crystal	space group	system	theory	remark	result
SrTaSbO6	P-31c	-	r²SCAN	-	C11 237 GPa; C12 118 GPa; C13 53.9 GPa; C33 99.6 GPa; C44 39.1 GPa; C15 15.7 GPa
Li5GeP3	P21/c	-	r²SCAN	-	average QTAIM atomic volume of Li 3.8 Å³; average QTAIM atomic volume of Ge 16.3 Å³; average QTAIM atomic volume of P 36.1 Å³
beta-Pd3Nb	-	-	r²SCAN	-	average QTAIM atomic volume of Nb 12.9 Å³; average QTAIM atomic volume of Pd 16.1 Å³
Ga3Zr4Sc2N3	C2/c	-	r²SCAN	-	Fermi-level density of states 0.25 per eV per atom
Ca2Mg(AsO4)2·2H2O	P21/c	-	HSE	-	computed E_g 6.2 eV
KAg3MnC6N6	P312	-	r²SCAN	-	shortest C–N distance 1.16 Å; shortest Ag–C distance 2.04 Å; shortest Mn–N distance 2.21 Å; shortest K–N distance 2.87 Å
ordered In0.125Ga0.875Sb	F-43m	Sb-121 Moessbauer spectrometry	r2SCAN+rVV10	-	average Mössbauer isomer shift (IS) referenced to InSb 0.69 mm/s
Ti4PdSi	P4/mcc	-	r²SCAN	-	magnetic moment 0.0 μB per atom
GaCu2IrSc4	R-3m	-	r²SCAN	-	Sc 3d electron count per atom (filled states) 1.9; mean energy of the filled scandium 3d states measured from the Fermi level -2.23 eV; Ir 5d electron count per atom (filled states) 8.1; mean energy of the filled iridium 5d states measured from the Fermi level -3.03 eV; Cu 3d electron count per atom (filled states) 9.7; mean energy of the filled copper 3d states measured from the Fermi level -3.26 eV
Ag2BaO3	Pmmn	-	r²SCAN	-	average Bader charge of Ag 0.84 e; average Bader charge of Ba 1.57 e; average Bader charge of O -1.09 e
Co2MoGa	Fm-3m	-	r²SCAN	-	Ga 4p electron count per atom (filled states) 2.6; mean energy of the filled gallium 4p states measured from the Fermi level -4.16 eV
Ga2In5Mg2	P-1	-	r²SCAN	-	imaginary part of the interband dielectric function at 3 eV 7.0; imaginary part of the interband dielectric function at 5 eV 1.7
Mn2CoSi	Pmmm	-	r²SCAN	metallic, and in good metals electrons carry most of the heat	bulk-to-shear modulus ratio 1.33; longitudinal speed of sound 6.17 km/s; transverse elastic wave velocity v_t 3.78 km/s; average speed of sound 4.17 km/s; T_Debye 545 K; minimum lattice thermal conductivity κ_min 1.5 W/m·K
AlGaPt2Zr2Li2	P-4m2	-	r²SCAN	-	E_form -0.9 eV/atom
V3MnIr4	Cmmm	-	r²SCAN	-	magnetic moment 0.1 μB per atom
InTi2S	R3m	-	r²SCAN	-	CIELAB lightness 78; CIELAB a* -1; CIELAB yellow-blue coordinate b* 3; colour coordinate C* (CIELAB) 3
In2Ir2Mg	Immm	-	r²SCAN	-	C44 49.7 GPa; C55 56.6 GPa; C66 63.8 GPa
AgRh2Y5	I4/mcm	-	r²SCAN	-	average QTAIM atomic volume of Y 19.2 Å³; average QTAIM atomic volume of Rh 32.0 Å³; average QTAIM atomic volume of Ag 38.9 Å³
Zn4Ca3Si2	C2/m	-	r²SCAN	-	average Bader charge of Ca 1.39 e; average Bader charge of Zn -0.45 e; average Bader charge of Si -1.19 e
Ru2NiTlO8	C2/m	-	r2SCAN+U	-	Tl 6s electron count per atom (filled states) 1.9; mean energy of the filled thallium 6s states measured from the Fermi level -3.66 eV; Tl 6p electron count per atom (filled states) 0.5; mean energy of the filled thallium 6p states measured from the Fermi level -4.67 eV; Ni 3d electron count per atom (filled states) 8.2; mean energy of the filled nickel 3d states measured from the Fermi level -3.79 eV
IrYCaO6	P-31c	-	r²SCAN	-	oxygen electric field gradient (V_zz) 6.15 ×10²¹ V/m²; EFG asymmetry parameter η at the O site 0.42; O NQCC (absolute value) 3.81 MHz; position of the highest-frequency peak in the oxygen NQR spectrum 1.11 MHz
InZn5Y2	Cmcm	-	r²SCAN	-	Y 4d contribution to N(E_F) in states per eV per Y atom 1.01; Zn 3d contribution to N(E_F) in states per eV per Zn atom 0.010; In 5s contribution to N(E_F) in states per eV per In atom 0.016; In 5p contribution to N(E_F) in states per eV per In atom 0.58
PuInCl4	C2/c	-	r2SCAN+rVV10	-	E_form -2.0 eV/atom
V2O11Se3	P21/c	-	r2SCAN shifted to the HSE06 gap	-	refractive index at 589 nm normal to the bc plane 2.14; RI at 589 nm (along c) 2.18; RI at 589 nm (along b) 2.21